According to r²SCAN ΔSCF on r²SCAN+rVV10 geometries, an S atom (in F4S, which has no bond to the surface; bonded to 4 F) of reacted SF6 (split into F4S (with no bond to the surface) and 2 × F (on Ti)) on fully NH-covered TiN(111), with NH on the N sites that continue the bulk lattice (coverage 1.08 × 10¹⁴ cm⁻²) (remark: not checked against measurements; an idealized termination; other products may be lower) has a S 2p3/2 binding-energy shift excluding final-state relaxation, with the pre-adsorption surface work function added (reference: S bonded to 6 F in gas-phase SF$_6$) of -5.15 eV.